Simulation summary

Formula  Symmetry  System  Theory  Result
CoPdAs4  #14  -  r2SCAN meta-GGA  300 K resistivity of 8-nm-wide square nanowires calculated with the r²SCAN functional 86.1 micro-ohm cm
Sc3SiC  Pm-3m  -  G₀W₀@r²SCAN  excited-electron lifetime at 2 eV from one-shot GW 3.7 fs; G0W0 electron inelastic scattering length at 2 eV 1.0 nm; G0W0 electron inelastic scattering length at 5 eV 0.3 nm; hot-hole lifetime at 2 eV (G0W0) 11.0 fs; inelastic mean free path (IMFP) of 2 eV holes from G₀W₀ 2.6 nm
HgZn2Te3  Imm2  (130) surface  r2SCAN meta-GGA  surface energy per unit area 0.32 J m-2
V3Ga2N  #213  (110) surface plane  r2SCAN meta-GGA  surface energy per unit area 1.86 J m-2
CaCd2P2  #164  (0001) surface plane  r2SCAN meta-GGA  ionization potential (IP) 4.11 eV
ZnBeO2  #33  -  HSEsol  V/N 8.8 Å³ per atom
GaSiO3  I41/a  -  MPB, on r²SCAN with the gap of HSE06  min. pitch of two adjacent waveguides operating at 532 nm 1644 nm
Ta3Ni7  #2  (1-10) surface plane, ISPIN = 1  r²SCAN+rVV10  surface energy per unit area 2.96 J m-2
Y3Bi2Se  #164  -  Eliashberg theory (on r²SCAN's linear response, with PBEsol's spin-orbit correction)  γ (r2SCAN, with SOC correction if any) 6.01 mJ/(mol K²); anisotropic Eliashberg Tc with the r2SCAN functional (incl. SOC correction, if any) 0.0 K; electron-phonon interaction constant λ 0.35; isotropic Eliashberg T_c 0.0 K; λ_ep⟨(ħω)²⟩ in r²SCAN, including any correction for spin–orbit coupling 68 meV²; logarithmic average phonon frequency ω_log in r2SCAN, including any spin-orbit correction 12.4 meV
SrNiIn4  Cmcm  -  r2SCAN meta-GGA  E_f -0.40 eV/atom
GdBi  P4/mmm  -  r2SCAN meta-GGA  maximum on-site magnetic moment 7.39 μ_B; spontaneous magnetization 1.51 T; abs(P(E_F)) 35 %; energy of the lowest non-ferromagnetic order relative to the ferromagnetic state 20 meV per magnetic atom
ScHf2N3  #164  -  r2SCAN meta-GGA  minimum ħω_p over polarizations 6.29 eV; principal plasma energy ratio ħω_p,mid/ħω_p,max 1; solar absorptivity of a planar surface 18 %; daylight transmittance at a film thickness of 10 nm 79 %; localized surface plasmon resonance quality factor −ε_1/ε_2 at 633 nm 6.70; spectral reflectance at 633 nm 92 %